First-principles data

Crystal & Case & Functional & Remark & Transition level above valence band of 4H-SiC (0/-1) [eV] & Transition level above valence band of 4H-SiC (0/-2) [eV] & Transition level above valence band of 4H-SiC (-1/-2) [eV] \\
\hline
interstitial C near the interface of nitrided SiO2 on the polar faces of 4H-SiC & 1.2 Å into the amorphous SiO2 from interface 1, the Si face, (0001), of 4H-SiC against nitrided SiO2, bonded to 1 C + 1 H at charge +2, bonded to 1 C + 1 H + 2 Si at charge -2 & r²SCAN & one site in one model; one charge is only metastable; the defect moves or rebonds away from this site; the same calculation in HSE06 missed its lab check & 2.70 & 2.68 & 2.66 \\